Calculated properties

| crystal | space group | functional | remark | bulk modulus B [GPa] | lab value |
|---|---|---|---|---|---|
| Cd3ZnTe2Se2 | C2 | vdW-DF-cx | - | 48 | - |
| CuNi6Fe5 | Cmmm | EAM (force field) | - | 139 | - |
| Al2FeRu | Fm-3m | PBEsol | - | 198 | - |
| GaAlIn3P5 | C2221 | GFN1-xTB (tight binding) | - | 71 | - |
| ZnCd4S4Se | R3m | PET-MAD-S 1.6 (machine-learned potential) | - | 60 | - |
| CuPd2Sc3 | P-3m1 | PBEsol | - | 116 | - |
| Pt2PdB | Cmcm | MACE-MPA-0 (machine-learned potential) | - | 213 | - |
| AlGaPbBr6 | R3 | rev-vdW-DF2 | - | 10 | - |
| La4Po3Te | Pm-3m | HSE06 | - | 55 | - |
| Fe3Ta2Zr | P4/mmm | EAM (force field) | - | 153 | - |
| PbCu4GeS4Se2 | Cm | PET-OMat-S (machine-learned potential) | - | 61 | - |
| Ni9W4 | R-3m | MEAM (force field) | doubtful: it relaxed to a cell whose proportions differ from the given one's by over 8% | 210 | - |
| spinel cadmium indium oxide | Fd-3m | r²SCAN | - | 148 | - |
| Ba3Ag4Sn2 | C2/m | PET-OMat-S (machine-learned potential) | - | 30 | - |
| Ta6CrGa | Pm-3 | r²SCAN | - | 190 | - |
| Na3Ba3SbBi2 | P-62m | PBEsol | - | 27 | - |
| In2Fe8Zr5Hf | C2/m | PET-OMat-S (machine-learned potential) | - | 146 | - |
| MoW6 | C2/m | PET-OMAD-S (machine-learned potential) | - | 290 | - |
| C16N8H48Br3Cl | P1 | PBEsol | - | 10 | - |
| ordered WSe0.5Te1.5 | Cm | rVV10 | - | 42 | - |
| Mg5Au3 | I4/mcm | PBEsol | - | 75 | - |
| NiCo4 | Immm | PET-OMat-S (machine-learned potential) | - | 170 | - |
| NiNb2Si2 | C2/m | PBEsol | - | 216 | - |
| InCa3O | P63/mmc | PBEsol | - | 43 | - |
| AsSeCl | P3m1 | MACE-MPA-0+D3(BJ) (machine-learned potential) | - | 18 | - |
| Zr2AuAg | P4/mmm | EAM (force field) | - | 124 | - |
| Al5As3Se3 | Pmm2 | r²SCAN | - | 53 | - |
| Ta4CS5 | C2/m | PET-OMAD-S (machine-learned potential) | - | 99 | - |
| scheelite-type calcium molybdenum oxide | I41/a | r²SCAN | - | 85 | bulk modulus 81.5 GPa (single crystal, 298 K, Reuss value from single-crystal elastic constants) |
| ordered Pb4Se1.5S1.5 | C2/m | SevenNet-l3i5 (machine-learned potential) | - | 27 | - |
| Zr2Al2Si2C5 | R-3m | PET-OMat-S (machine-learned potential) | - | 185 | - |
| chalcopyrite silver aluminum diselenide | - | HSE06 | - | 57 | - |